Simulation summary

Compound  Symmetry  Case  Method  Remark  Result
ordered Sn0.5Ge0.5Te  P4mm  -  PBE  -  DOS near E_F (about ±0.2 eV) 0.438 states/eV per atom; Fermi-surface average of v_F 5.151 10⁵ m/s
VZr3N4  Cmmm  -  LDA  -  DOS near E_F (about ±0.2 eV) 0.459 states/eV per atom; spin polarization near E_F 3.60 %; highest spin magnetic moment among all atomic sites 0.839 μB
CNVW  P3m1  fixed NbWCN cell  r²SCAN  -  DOS near E_F (about ±0.2 eV) 0.153 states/eV per atom; Fermi-surface average of v_F 2.744 10⁵ m/s
Nb2MoSi6  C222  -2.25% biaxial strain in the (001) plane  TPSS  -  DOS near E_F (about ±0.2 eV) 0.375 states/eV per atom
hexagonal close-packed Lu  -  -  PW91  -  DOS near E_F (about ±0.2 eV) 1.684 states/eV per atom; Fermi-surface average of v_F 3.100 10⁵ m/s
AlCNi3  Pm-3m  +4.5% [110] uniaxial strain, lateral dimensions fixed  PBEsol  -  DOS near E_F (about ±0.2 eV) 0.440 states/eV per atom; strain energy E_s 18.48 meV per atom; uniaxial stress (+ tensile, − compressive) 12.48 GPa
C15b Laves phase Cu4MgSn  -  -  rSCAN  doubtful  DOS near E_F (about ±0.2 eV) 0.140 states/eV per atom
ordered NbW0.5Mo0.5  Pmm2  -  PBE  -  DOS near E_F (about ±0.2 eV) 0.625 states/eV per atom